First-principles data

## SrCu2Ag3 (space group R3m)
r²SCAN+SOC results
remark: doubtful: the cell and its end members may not have kept one structure
enthalpy of mixing ΔH_mix from the F-43m end members SrAg5 and SrCu5: 90.83 meV atom⁻¹